DFT results

formula & symmetry & method & result \\
\hline
alluaudite-type NaMn3H2P3O12 & - & r2SCAN+U & hull distance 0.0 meV atom⁻¹; density ρ 3.45 g cm⁻³ \\
tetragonal FrIF4 & I4/mcm & r²SCAN & average QTAIM charge of Fr 0.97 e; average QTAIM charge of I 1.90 e; average QTAIM charge of F -0.72 e \\